Simulation summary

ordered K0.5Na0.5H2N (#6), 3 GPa by LDA => mean atomic volume 9.4 Å3/atom
TaWIr2 (#123) by MACE-MPA-0 (machine-learned potential) => arithmetic mean of the Voigt and Reuss shear moduli 148.8 GPa, Hill-averaged Young's modulus 385.9 GPa, single-crystal elastic constant C11 582.0 GPa, single-crystal elastic constant C12 172.2 GPa, single-crystal elastic constant C13 206.6 GPa, single-crystal elastic constant C33 515.7 GPa
CoAg2Al3 (#156), -3% strain applied along the [1-100] axis by PBE => DOS within ~0.2 eV of EF 0.501 states/eV per atom, spin polarization near the Fermi level -19.12 %, largest on-site spin moment 0.535 μB, axial stress under uniaxial loading (tensile positive) -2.631 GPa
zinc-blende ZnO by WC => arithmetic mean of the Voigt and Reuss shear moduli 34.56 GPa, Hill-averaged Young's modulus 96.36 GPa, single-crystal elastic constant C44 60.96 GPa [observed: ZnO (P63mc): Young's modulus 123 GPa; ZnO (zincite, P63mc): shear modulus 46.8 GPa (single crystal, 298 K)]